Computed values

Q: What does PBE0-D3(BJ)/SMD//B3LYP-D4 give for the aqueous cleavage of the Si-O bond of Si(OSi(OH)3)2F-OSi(OH)3 (a cluster model of SiO2) by water (model with 3 extra explicit waters, reacting associatively in pure water) (remark: this method missed its lab check)?
A: The Gibbs energy barrier at 25 °C (largest rise from the reactants or any minimum reached first) is 70.8 kJ/mol and the log10 of the Eyring rate per bond in s⁻¹ (25 °C, in pure water) is 0.4.